Computed values

1. orthorhombic ScZr2In3(100) surface in Cmmm, 13.2 Å film: DFT-PBEsol surface energy 1.3 J/m²
2. hexagonal Ta11CdS24 in P-62m: DFT (r2SCAN) density of states within about 0.4 eV of the Fermi level 0.451 states/eV per atom
3. tetragonal CoAuSn4 in P4/mmm: DFT (r2SCAN) bulk modulus 87 GPa
4. tetragonal ScPt2Zn(100) surface in I-4m2, 3.8 Å film: DFT-PBEsol work function 3.6 eV
5. orthorhombic Rb3AuBr2 in Immm: DFT (r2SCAN) volume 42 Å³ per atom
6. rhombohedral SrCoGe2 in R-3m, neutral Co vacancy defect (VCo), 32-atom cell, from the pure elements: r²SCAN+rVV10 (remark: doubtful: it includes the strain energy of another functional's geometry) formation energy 0.5 eV
7. tetragonal NbRh2Al3(110) surface in P4/mmm, 6.2 Å film: HSEsol+SOC calculated band gap 0.0 eV
8. hexagonal MnMoP2 in P6_3/mmc: PBEsol+DMFT largest lasting moment of a d shell in the paramagnet 1.265 μB, largest instantaneous moment of a d shell 2.222 μB, mass enhancement of the quasiparticles 2.892
9. orthorhombic Na2AuCoO4(010) surface in Amm2, 7.2 Å film: HISS (remark: not the ground state) net magnetic moment 0.2 μB per atom
10. trigonal Sn7Ge4Si in P3m1, neutral Ge vacancy defect (VGe) (site 3 of 4), 36-atom cell: MGGAC density of states within about 0.4 eV of the Fermi level 0.178 states/eV per atom
11. monoclinic Ag5Cu3(100) surface in C2/m, 9.0 Å film: MEAM (force field) surface energy 1.1 J/m²
12. MgPtAl5 in P4/mmm, neutral Mg-on-Pt antisite, 28-atom cell, from the pure elements: OFR2 (remark: doubtful: it includes the strain energy of another functional's geometry) formation energy 4.3 eV
13. delta-TiH2(111) surface in Fm-3m, 10.1 Å film: DFT (r2SCAN) (remark: doubtful: the average over energy may be far from the value at the Fermi level itself, and can even change the other way) density of states within about 0.2 eV of the Fermi level 0.630 states/eV per atom
14. monoclinic Sr2InSn(100) surface in P2_1/m, 6.2 Å film: MACE-MPA-0 (machine-learned potential) surface energy 0.5 J/m²
15. HfZrS2Se2, sheet: DFT-PBEsol electron affinity 5.2 eV
16. monoclinic In2Ga2SSe3 in Pm, neutral Ga vacancy defect (VGa) (next to 1 Ga, 2 S and 1 Se), 32-atom cell, from the pure elements: PET-OMat-S+D3(BJ) (machine-learned potential) formation energy 2.4 eV
17. cubic ZrTiMoCu in F-43m, Mn-on-Ti substitution (MnTi), 1 in 8: hybrid DFT (HSE06) (remark: doubtful) substitution energy 0.8 eV
18. trigonal Ta2Mo2CN in P-3m1: MACE-MPA-0 (machine-learned potential) volume 13 Å³ per atom
19. tetragonal WSi2C3(100) surface in I-4m2, 7.8 Å film: DFT (r2SCAN) density of states within about 0.2 eV of the Fermi level 0.246 states/eV per atom
20. tetragonal Y5RuAg4(110) surface in P4/mmm, 9.9 Å film: HSE12s (remark: doubtful: it includes the strain energy of another functional's geometry) surface energy 1.1 J/m²
21. trigonal SrAgCu2Sb2 in P-3m1, Ga-on-Sb substitution (GaSb), 1 in 8: DFT (r2SCAN) density of states within about 0.4 eV of the Fermi level 0.361 states/eV per atom
22. orthorhombic WMn2Si in Cmmm: HSEsol shear modulus (Hill average) 193.6 GPa, Young's modulus (Hill average) 482.3 GPa, elastic constant C11 546.1 GPa, elastic constant C12 213.6 GPa, elastic constant C13 178.8 GPa, elastic constant C33 608.8 GPa
23. LaTaO4 in Cmc21, Gd substituting for La, 1 in 4: DFT-PBEsol lattice constant a 3.882 Å, lattice constant b 14.74 Å, lattice constant c 5.539 Å, mean distance from the doped site to its 9 nearest neighbours 2.595 Å, change in volume per atom -2.085 %
24. monoclinic Ca2Al3Si4 in P2_1, neutral interstitial Si (Si_i), 36-atom cell, from the pure elements: SevenNet-l3i5 (machine-learned potential) formation energy 1.7 eV
25. ZrTi2N3 in P-3m1, P substituting for N (site 4 of 4), 1 in 24: r²SCAN+D3(BJ) density of states within about 0.4 eV of the Fermi level 0.386 states/eV per atom
26. Li2TlI2Cl in I-42m: DFT (r2SCAN) formation energy -1.4 eV per atom
27. tetragonal BaMgAsF(100) surface in P4/nmm, 13.1 Å film: N12-SX electron affinity 1.9 eV
28. ScInS3 in Cmc21, sheet, 1 layer: DFT (LDA) ionization potential 6.7 eV
29. cubic Ra2Si(311) surface in Fm-3m, 9.7 Å film: DFT (r2SCAN) mean distance to the nearest neighbour 3.364 Å, distance between the film's outermost nuclei 8.863 Å, shortest distance between two atoms 3.247 Å
30. Ba2Mg17 in R-3m, neutral Ba vacancy, 38-atom cell, Ba-rich: hybrid DFT (HSE06) (remark: doubtful: it includes the strain energy of another functional's geometry) formation energy 2.8 eV
31. PdAu6Sn in P-6m2, Al substituting for Sn, 1 in 6: r²SCAN+rVV10 density of states within about 0.4 eV of the Fermi level 0.315 states/eV per atom
32. rhombohedral TiP2S6 in R3, nanosheet, 2 layers: rVV10 ionization potential 6.5 eV